When neutral Vac(Ta) in Ta2BaNaO6 (space group Cmmm, orthorhombic) (30 atoms/cell) is calculated with HISS, the density of electronic states g(E) within roughly 0.4 eV on either side of the Fermi level is 0.436 states/eV per atom.

We ran vdW-DF-cx on the (100) surface of LaIr2B2C (space group I4/mmm) (9.6 Å film) and found that its E_vac − E_F is 3.93 eV.

We ran r²SCAN on Pd2ZrLa (110) (space group P4/mmm, tetragonal) (slab thickness = 4.7 Å) and found that its density of electronic states g(E) within roughly 0.2 eV on either side of the Fermi level is 1.169 states/eV per atom.

When Ag2CaGeF8 (space group Cmmm, orthorhombic) is calculated with DD-RSH-CAM, the calculated largest spacing between adjacent energy levels near the Fermi level is 7.524 eV and the calculated gap between the highest occupied and lowest unoccupied levels is 7.524 eV.

When Ni3C (space group P6322, hexagonal) is calculated with GGA-PBEsol, the density of electronic states g(E) within roughly 0.2 eV on either side of the Fermi level is 0.646 states/eV per atom.

We ran HSE on In(Ge) (next to 1 Ga and 2 Ge) in Ga2Ca3Ge4 (space group C2/m, monoclinic) (site fraction 1/12) and found that its substitution energy is 0.39 eV.

When Ni7PdFe4 (space group P-1, triclinic) is calculated with OFR2, the density of electronic states g(E) within roughly 0.4 eV on either side of the Fermi level is 0.925 states/eV per atom, the spin polarisation in the vicinity of the Fermi level is -62.96 % and the maximum site-projected spin moment is 2.850 μB.

We ran HSE on Li(Cu) in CuAuZr (space group P-6m2, hexagonal) (site fraction 1/12) (remark: doubtful: it includes the strain energy of another functional's geometry) and found that its substitution energy is 0.13 eV.

We ran r²SCAN on Au4Mg4Sr3 (space group Immm, orthorhombic) and found that its cell length a is 4.348 Å, its b-axis length is 8.261 Å and its c-axis lattice parameter is 15.33 Å.

When Cl(Te) (site 2 of 5) in Hg7Se2Te5 (space group P1, triclinic) (site fraction 1/10) is calculated with r²SCAN+D3(BJ), the calculated gap between the highest occupied and lowest unoccupied levels is 0.000 eV.

When SnPbK2As2 (space group P3m1, trigonal) is calculated with r²SCAN, the cell length a is 4.214 Å and the c-axis lattice parameter is 12.67 Å.

When Ta substituting for Se in CuSeO4 (space group C2/c) (1 in 6) is calculated with r²SCAN+D3(BJ)-ATM, the calculated largest spacing between adjacent energy levels near the Fermi level is 1.298 eV and the calculated gap between the highest occupied and lowest unoccupied levels is 0.000 eV.